Task: estimate the HSE06 result for Hf-site Sr in o-HfO₂ [Pca2₁] (charge -1, spin 1/2, about C1 symmetry, nucleus: O with 1 O at 2.07 Å and 4 Hf at 2.18 to 2.32 Å, 2.07 Å from the atom with the most spin) (remark: this charge is never the stable one; the electron may be partly the host's own).
Answer: p-orbital spin population in the atom's PAW sphere 0.305 electrons